Simulation summary

## low-density amorphous InGaZnO₄ (5.24 g/cm³), O atom (bonded to 2 In, 1 Ga and 1 Zn at 1.83 to 2.63 Å), defect-free quenched configuration #2
LAK on r2SCAN geometries results
remark: such values missed their lab check; a learned potential made the glass
C_Q(¹⁷O): 3.97 MHz

## low quartz (SiO₂), native oxygen interstitial (Oᵢ), charge -2, C1 symmetry, atom: the defect's O, with 2 Si as neighbours
r2SCAN results
ω_E (stiffest axis, all other atoms clamped): 744 cm^-1
ν̃_E (intermediate-stiffness axis, all other atoms fixed): 680 cm^-1
single-atom vibrational frequency in the softest direction with all other atoms frozen: 314 cm^-1

## rearranged configuration of F-bearing a-HfO₂ after HF adsorption at 1.7 molecules/nm², removal of one surface atom as HfF4(g), cell area 1.20 nm²
r2SCAN+rVV10 results
remark: not checked against measurements; a rebuilt layer, which a real surface needn't reach; an upper bound; one patch of a glass that a learned potential made
lowest removal energy found among the sites, with any ligands supplied by the surface: 4.25 eV

## isolated neutral Al–Ti atom pair, lowest state found, E_int/V_nn, with V_nn the nuclear repulsion energy
scalar-relativistic r2SCAN results
remark: not checked against measurements
V(r)/[Z₁Z₂e²/(4πε₀r)] at a separation of 0.15 Å: 0.365
V(r)/[Z₁Z₂e²/(4πε₀r)] at a separation of 0.2 Å: 0.279
V(r)/[Z₁Z₂e²/(4πε₀r)] at a separation of 0.25 Å: 0.220
V(r)/[Z₁Z₂e²/(4πε₀r)] at a separation of 0.3 Å: 0.180
V(r)/[Z₁Z₂e²/(4πε₀r)] at a separation of 0.35 Å: 0.147
V(r)/[Z₁Z₂e²/(4πε₀r)] at a separation of 0.4 Å: 0.118